{"compound": "Ge(100)(2×1) with two H atoms per dimer (one on each Ge)", "system": "etch step (*Ge)2GeF2 + HF(g) + HF(g) → (*Ge)GeF3 + *GeH + HF(g) (HF breaking the Ge-Ge back bond, with a second HF as the proton's relay; once the site has reacted with 1 HF), simulation cell of 1.28 nm²", "method": "rev-vdW-DF2//r²SCAN+rVV10", "remark": "not checked against measurements", "co-adsorption energy of the two reactant molecules (negative if bound) [eV]": -0.87, "reaction energy from separated reactants to separated products [eV]": 0.00, "reaction energy ΔE_r (free reactants to adsorbed products, desorption excluded) [eV]": -0.27, "E_des of the gaseous product [eV]": 0.27}
{"compound": "β-Si₃N₄(0001) surface with 6.0 NH₂ groups and 6.0 NH groups per nm²", "system": "etch step (*N)SiF3 + HF(g) + MeOH(g) → *NH + CH3OH(g) + SiF4(g) (HF breaking the last Si-N back bond, with MeOH as the proton's relay; once the site has reacted with 2 HF; the site also has a dative bond), simulation cell of 1.50 nm²", "method": "r²SCAN+rVV10", "remark": "not checked against measurements; the reference surface relaxed to a lower form", "co-adsorption energy of the two reactant molecules (negative if bound) [eV]": -1.37, "reaction energy from separated reactants to separated products [eV]": -0.56}
{"compound": "amorphous SiO₂ slab with an areal density of 4.1 OH per nm²", "system": "etch step (*O)3Si(OH) + HF(g) + NH3(g) → (*O)2SiF(OH) + *OH + NH3(g) (HF breaking the Si-O back bond, with NH3 as the proton's relay), Si site with initial Si–O bond lengths of 1.60, 1.63, 1.64 and 1.64 Å, cell area 1.45 nm²", "method": "ωB97M-V//r²SCAN+rVV10 with a CCSD(T) cluster correction", "remark": "not checked against measurements; a proton is already shared or passed in the adsorbed state; one patch of a glass that a learned potential made; one site of one small amorphous model; the surface is metastable, as it has a lower form", "co-adsorption energy of both molecules before reaction (negative if bound) [eV]": -1.55}
{"compound": "H-covered Si₀.₅Ge₀.₅(100) surface (2×1, 1 H on each dimer atom)", "system": "etch step (*Ge)(*Si)GeF2 + HF(g) + H2O(g) → (*Si)GeF3 + *GeH + H2O(g) (HF breaking the Ge-Ge back bond, with H2O as the proton's relay; once the site has reacted with 1 HF), at the Ge (initially F 1.75/1.77 Å, Si 2.39 Å, Ge 2.42 Å) where the 2.42 Å bond breaks, 1.22 nm² cell area", "method": "r²SCAN+rVV10", "remark": "not checked against measurements; one random arrangement of the alloy", "co-adsorption energy of the two reactant molecules (negative if bound) [eV]": -1.03, "reaction energy from separated reactants to separated products [eV]": -0.07, "reaction energy ΔE_r (free reactants to adsorbed products, desorption excluded) [eV]": -0.46, "E_des of the gaseous product [eV]": 0.39}
{"compound": "GaN(0001) with every outermost Ga singly capped (NH₂:NH₃ = 3:1)", "system": "etch step *Ga + *NH2 + HCl(g) + H2O(g) → *Ga-Cl + H2O(g) + NH3(g) (HCl turning NH2 into NH3, with H2O as the proton's relay), surface area of 1.05 nm² per cell", "method": "rev-vdW-DF2//r²SCAN+rVV10", "remark": "not checked against measurements; the polar slab has an unscreened field", "co-adsorption energy of both molecules before reaction (negative if bound) [eV]": -0.82, "reaction energy from the separated reactants to the separated products [eV]": -1.29, "energy of the adsorbed products relative to the separated reactants, before desorption [eV]": -1.73, "desorption energy (E_des) of both product molecules [eV]": 0.44}
{"compound": "Si(100)(2×1) with two H atoms per dimer (one on each Si)", "system": "etch step (*Si)2(*SiH)SiF + HF(g) + H2O(g) → (*Si)2SiF2 + *SiH2 + H2O(g) (HF breaking the Si-Si dimer bond, with H2O as the proton's relay; doped with P; P in place of a subsurface Si, two bonds from the site), simulation cell of 1.18 nm²", "method": "rev-vdW-DF2//r²SCAN+rVV10", "remark": "not checked against measurements; a state is metallic, and so sensitive to the k-mesh", "co-adsorption energy of the two reactant molecules (negative if bound) [eV]": -0.87}